Calculated properties

ωB97X-D3(BJ) gives the gas-phase silylation Ru(EtCp)(dmpd) + SiH4 → Ru(EtCp)(SiH3) + Hdmpd (Hdmpd: 2,4-dimethyl-1,3-pentadiene, dmpd: 2,4-dimethylpentadienyl) (remark: an atom bridges the metal and another atom in the product) a Ru-Si bond length in the first product (bond formed by the reaction) of 2.24 angstrom, a Mayer bond order of the new Ru-Si bond in the first product of 1.09 and a q_Ru (Hirshfeld, product 1) of 0.20 e.